Computed values

| compound | system | method | result |
|---|---|---|---|
| gaseous Co(acac)3⁻ | quartet, anion of: tris(acetylacetonato)cobalt | ωB97X-D3(BJ) | center-to-ligand d_min(Co–O) 2.090 Å; longest center-to-ligand Co–O distance 2.095 Å; minimum bond angle θ(O–Co–O) 87 degrees; maximum bond angle θ(O-Co-O) 178 degrees |
| gaseous Co(O2CH) | name: (formato)cobalt | ωB97X-D3(BJ) | center-to-ligand d_min(Co–O) 2.040 Å; longest center-to-ligand Co–O distance 2.086 Å; ∠O–Co–O 65 degrees |